[r2SCAN] tetragonal Mn₂Ga₃ in #83: elastic shear modulus = 58 GPa, Young's modulus = 144 GPa
[r2SCAN] Mn4AlSnGe in P4/nmm (remark: the magnetic order is undecided): largest atomic magnetic moment = 3.90 Bohr magnetons, μ_0M = 0.00 T, magnitude of the spin polarization at the Fermi level = 0.00 %, energy gain of the FM state over the most stable alternative spin configuration = -83.4 meV per magnetic atom